WSTe [P63mc] by HSE06@PBE → calculated smallest direct gap 2.010 eV
orthorhombic ordered In$_{0.8}$Ga$_{0.2}$Sb [Imm2] by DFT (PBEsol) (remark: without LO-TO splitting) → top optical phonon 199 cm-1
rhombohedral FeVBr$_6$ [R3], 2D sheet, 2 layers thick by rev-vdW-DF2 (remark: not the ground state) → calculated band gap 0.00 eV
tetragonal VTiO$_4$ [P$\bar{4}$2$_1$m], Va$_\text{O}^{0}$ (next to 2 Ti and 1 V), 24-site supercell by r2SCAN meta-GGA → density of states within about 0.4 eV of the Fermi level 0.280 states/eV per atom, spin polarisation near the Fermi level 98.71 %, net spin moment of the cell 6 μB, largest spin moment on one atom 1.457 μB
In2GaNAs2 [Imm2] by PET-OMAD-S (machine-learned potential) → energy of formation -0.05 eV/atom
monoclinic AlNbO4 [C2/m] by MACE-MPA-0 (machine-learned potential) → energy of formation -2.95 eV/atom
zinc-blende InP [F-43m], (110) surface, 16.8 Å film by HSE06@PBE → calculated band gap 1.47 eV; vs experiment: bulk InP (sphalerite, F-43m): band gap 1.3 eV
coccinite (mercury diiodide), 2D sheet, 5 layers thick by r2SCAN+D4 → electron affinity 4.65 eV
fcc titanium(001) surface, 12.3 Å thick film by DFT (PBEsol) (remark: doubtful: it includes the strain energy of another functional's geometry) → surface energy 1.81 J/m2; vs experiment: Ti (phase not stated): mean surface energy 1.69 J/m² (solid-vapor, at the melting point)
rhombohedral Al$_2$NP(11$\bar{2}$0) surface [R$\bar{3}$m], 4.7 Å thick film by DFT (PBEsol) → work function 4.80 eV
zinc blende cadmium monosulfide [F$\bar{4}$3m] by HSE06@PBE → calculated band gap 1.90 eV; vs experiment: band gap 2.5 eV (cubic, 298 K)
monoclinic Ca$_2$Ge$_2$Se$_3$Te$_3$(010) surface [Cm], 9.6 Å thick film by DFT (PBEsol) → mean distance to the nearest neighbour 2.639 Å, distance between the film's outermost nuclei 9.167 Å, shortest distance between two atoms 2.426 Å
umangite (Cu$_3$Se$_2$), (100) surface, 6.4 Å thick film by r2SCAN meta-GGA (remark: doubtful: it includes the strain energy of another functional's geometry) → surface energy 1.07 J/m2
Ba2SrSi6 [P-1], Rb substituting for Ba, 1 in 8 by DFT (PBEsol) → density of states within about 0.4 eV of the Fermi level 0.324 states/eV per atom
Al2AsSb [R3m] by DFT (PBEsol) → calculated band gap 0.34 eV
monoclinic B$_3$Al$_2$As$_5$(100) surface [C2], 12.4 Å thick film by DFT (PBEsol) → ionization energy 4.46 eV
trigonal ordered GaTe$_{0.5}$Se$_{0.5}$ [P3m1], 2D sheet, 1-layer-thick film by DFT-LDA (remark: doubtful) → electron affinity 4.41 eV
Sc2MgO4 [Fd-3m], neutral Sc vacancy, 28-atom cell, from the pure elements by r2SCAN meta-GGA (remark: doubtful: it includes the strain energy of another functional's geometry) → defect formation energy 13.90 eV
CaBiS2F [P4/nmm], sheet, 1 layer by PBEsol+D3(BJ) → mean electron mass 0.10 m_e
trigonal PtPBr [P3m1], 2D sheet, 1-layer-thick film by PBE+D3(BJ) (remark: doubtful) → electron affinity 4.11 eV
rhombohedral Ca$_2$F$_3$Cl [R3m] by WC (remark: doubtful) → hole mass (harmonic mean over directions) 1.944 m_e
rhombohedral PbCaF$_4$ [R$\bar{3}$m], v$_\text{F}^{0}$ (next to 1 Ca, 6 F and 3 Pb), biaxial ε$_∥$ = -1% in (0001) ({111} in cubic indices), 24 atoms/cell by DFT (PBE) → calculated widest gap near the Fermi level 3.076 eV, calculated gap between filled and empty levels 0.000 eV
tetragonal CdAg$_2$Li(110) surface [P4/mmm], 9.1 Å thick film by DFT (PBEsol) → work function 3.82 eV
Hf3C2N [I4/mmm] by DFT (PBEsol) → density of states within about 0.4 eV of the Fermi level 0.201 states/eV per atom
In8AlGaSb10 [Cm] by MACE-MPA-0+D3(BJ) (machine-learned potential) → volume 33.4 Å³/atom
GeSe2 [P-3m1] by DFT (PBE) → density of states within about 0.4 eV of the Fermi level 0.302 states/eV per atom
bct indium metal(001) surface, 9.1 Å thick film by DFT (PBE) → surface energy 0.39 J/m2; vs experiment: In (I4/mmm): mean surface energy 0.63 J/m² (generally measured just below the melting point)
GaAl$_3$Te$_2$SeS, 2D sheet by revPBE+D3 (remark: doubtful) → electron affinity 3.23 eV
orthorhombic Mo$_2$W$_5$ [Fmmm] by DFT (PBE) → lattice constant a 3.177 Å, lattice constant b 4.491 Å, lattice constant c 31.49 Å, density 16.43 g/cm³, mean distance to the nearest neighbour 2.747 Å, shortest distance between two atoms 2.740 Å
cubic tin(IV) oxide(001) surface [Pa$\bar{3}$], 7.7 Å thick film by DFT (PBEsol) → ionization energy 7.26 eV; vs experiment: SnO2 (P42/mnm): ionisation energy 8.6 eV
orthorhombic SnHfO$_4$(100) surface [Cmmm], 6.7 Å thick film by HSE06@PBE → ionization energy 8.90 eV
orthorhombic Si$_4$C$_3$Ge [Amm2], Ge$_\text{i}^{0}$, 48-site supercell by DFT-LDA → density of states within about 0.4 eV of the Fermi level 0.086 states/eV per atom